| formula | system | method | remark | (+5/+2) charge-state transition level above the valence-band edge of β-Ga2O3 [eV] |
|---|---|---|---|---|
| N on O's site near the interface of amorphous Al2O3 on β-Ga2O3(-201) | 3.3 Å into the β-Ga2O3 from interface 1 | TASK | one site in one model; includes a wider rearrangement of the stack; an unsure charge correction; the same calculation in HSE06 missed its lab check | 0.03 |